Simulation summary

DFT-r2SCAN run on TiTaO₄ (I4₁md) finished: net spin moment = 0.2 μB/atom
DFT (LDA) run on MoCu₄Al₃ (P4/mmm), with the lattice vectors of MoRu₄Al₃ finished: net spin moment = 0.0 μB/atom
rVV10 run on Ta₂SnVS₈ (Pmm2) (remark: doubtful) finished: net spin moment = 0.1 μB/atom
HSEsol run on Mn₂Cd₂SSe₃ (R3m) (remark: not the ground state) finished: net spin moment = 1.2 μB/atom
DFT-r2SCAN run on MnNi2SnN (P4/mmm) finished: net spin moment = 0.5 μB/atom
DFT-HSE06 run on TiN (P-6m2) (remark: doubtful) finished: net spin moment = 0.5 μB/atom
DFT-r2SCAN run on TaMo2CrN2 (P4mm) finished: net spin moment = 0.3 μB/atom
DFT-HSE06 run on FeIr5 (Cmmm), +1.2% uniaxial strain along [100] finished: net spin moment = 0.0 μB/atom
DFT-r2SCAN run on Zr2VAl3 (R-3m), +2.4% uniaxial strain along [0001], other dimensions held finished: net spin moment = 0.2 μB/atom
AM05 run on VPd₂Al (Fm3̄m) (remark: not the ground state) finished: net spin moment = 0.4 μB/atom
DFT-r2SCAN run on NiSnF6 (R-3), at 5 GPa finished: net spin moment = 0.2 μB/atom
DFT-r2SCAN run on CrHfAs₂ (P3̄m1), under biaxial strain of -1% in the (0001) plane finished: net spin moment = 0.0 μB/atom